Computed values

[r2SCAN+rVV10 with HSE06 band edges] K2S (110) [Fm-3m] with a Li3Sb (110) [Fm-3m] overlayer, fit 3: valence band lineup (Li3Sb measured from K2S) = 2.82 eV, conduction band lineup (Li3Sb measured from K2S) = 0.494 eV
[r2SCAN+rVV10 with HSE06 band edges] AlP (100) [F-43m] with a KMgF3 (100) [Pm-3m] overlayer: valence band lineup (KMgF3 measured from AlP) = -4.69 eV, conduction band lineup (KMgF3 measured from AlP) = 2.84 eV